DFT results

At the r2SCAN ΔSCF on r2SCAN+rVV10 geometries level, a surface Zn atom (bonded to 2 O and 2 F, and to F of the adsorbate; 2.7 Å below the adsorbate-free surface's top heavy atom) beside reacted HF (split into F (on Zn) and H (on O)) on ZnO(10-10) (wurtzite), fluorinated, 11.9 F per square nanometre (coverage 0.75 per nm²) (remark: its lab check passed, but had no case like this; the surface is metastable, as it has a lower form; other products may be lower) shows a Zn 2p3/2 binding energy shift relative to the substrate peak of 0.84 eV, a ΔBE_initial(Zn 2p3/2) vs. substrate peak of 0.16 eV and a screening component of the substrate-referenced zinc 2p3/2 binding-energy shift of 0.68 eV.